When Nb$_4$Rh in R$\bar{3}$m is calculated with DFT-PBEsol, the resistivity times mean free path, ρλ (along c) is 8.504 10⁻¹⁶ Ω m², the Poisson's ratio (Hill average) is 0.341, the longitudinal speed of sound in a polycrystal is 5.676 km/s, the transverse speed of sound in a polycrystal is 2.788 km/s and the elastic Debye temperature is 365.1 K.

We ran DFT-PBEsol on palladium monosilicide in P4/nmm and found that its resistivity times mean free path, ρλ (along c) is 11.34 10⁻¹⁶ Ω m².

When BaZn$_2$InSn in I$\bar{4}$m2 is calculated with DFT-r2SCAN, the resistivity times mean free path, ρλ (along c) is 32.39 10⁻¹⁶ Ω m².

When LaPt$_2$ZnSi$_2$ in P$\bar{3}$m1 is calculated with DFT-r2SCAN, the resistivity times mean free path, ρλ (along c) is 18.52 10⁻¹⁶ Ω m².

We ran DFT (LDA) on V in Im-3m (-0.75% uniaxial strain along [111]) and found that its resistivity times mean free path, ρλ (along c) is 3.436 10⁻¹⁶ Ω m².

When AlB2-type yttrium diboride in P6/mmm is calculated with DFT-r2SCAN, the resistivity times mean free path, ρλ (along c) is 15.06 10⁻¹⁶ Ω m².

We ran DFT-PBEsol on Au$_2$Cu$_3$In in P$\bar{6}$m2 (on the lattice of Au2Ag3In) (remark: doubtful: a control may not isolate what it is meant to, or may not be quite as described) and found that its resistivity times mean free path, ρλ (along c) is 14.32 10⁻¹⁶ Ω m².

We ran DFT (LDA) on AlB2-type MgB2 in P6/mmm and found that its resistivity times mean free path, ρλ (along c) is 10.25 10⁻¹⁶ Ω m².

When KGeO3 in P4mm is calculated with DFT-r2SCAN (remark: doubtful), the resistivity times mean free path, ρλ (along c) is 121.6 10⁻¹⁶ Ω m².

When CaHf2Ir2 in I4/mmm (on the lattice of CaNb2Ir2) is calculated with DFT-r2SCAN, the resistivity times mean free path, ρλ (along c) is 10.57 10⁻¹⁶ Ω m².

When Mg$_5$Cu in P$\bar{6}$2m is calculated with DFT-r2SCAN, the resistivity times mean free path, ρλ (along c) is 12.36 10⁻¹⁶ Ω m².

We ran DFT-PBEsol on Y3GeS2 in P-3m1 and found that its resistivity times mean free path, ρλ (along c) is 22.74 10⁻¹⁶ Ω m².

When Ca$_2$Au$_3$ in P$\bar{3}$m1 is calculated with DFT-r2SCAN, the resistivity times mean free path, ρλ (along c) is 17.46 10⁻¹⁶ Ω m².

We ran DFT-r2SCAN on ScIr$_2$Al$_3$ in P6/mmm and found that its resistivity times mean free path, ρλ (along c) is 8.300 10⁻¹⁶ Ω m².

When PtPd$_5$ in P$\bar{6}$m2 is calculated with DFT-r2SCAN, the resistivity times mean free path, ρλ (along c) is 8.353 10⁻¹⁶ Ω m².

We ran DFT-r2SCAN on ScHf$_2$Rh$_3$ in P4/mmm and found that its resistivity times mean free path, ρλ (along c) is 7.465 10⁻¹⁶ Ω m².

We ran DFT-r2SCAN on Ti$_2$NP in R3m (on the lattice of Ti2NAs) and found that its resistivity times mean free path, ρλ (along c) is 60.05 10⁻¹⁶ Ω m².

We ran optB86b-vdW on CTi2 in P-3m1 and found that its resistivity times mean free path, ρλ (along c) is 27.93 10⁻¹⁶ Ω m².

When Ti$_2$In$_2$N in R$\bar{3}$m is calculated with DFT-r2SCAN, the resistivity times mean free path, ρλ (along c) is 19.47 10⁻¹⁶ Ω m².

When ScHf$_3$Ta$_2$ in P$\bar{6}$2m is calculated with DFT-r2SCAN, the resistivity times mean free path, ρλ (along c) is 13.59 10⁻¹⁶ Ω m².

When Ti3Au in I4/mmm (on the lattice of Ti3Cu) is calculated with DFT-PBEsol, the resistivity times mean free path, ρλ (along c) is 13.58 10⁻¹⁶ Ω m².

When LaPdZnGa$_2$ in I$\bar{4}$m2 is calculated with DFT-r2SCAN, the resistivity times mean free path, ρλ (along c) is 10.83 10⁻¹⁶ Ω m².

When TaSiP in P4/nmm is calculated with DFT-r2SCAN, the resistivity times mean free path, ρλ (along c) is 38.21 10⁻¹⁶ Ω m².

We ran DFT-PBEsol on Cd5Cu in P-3m1 (on the lattice of Ag5Cu) and found that its resistivity times mean free path, ρλ (along c) is 11.67 10⁻¹⁶ Ω m².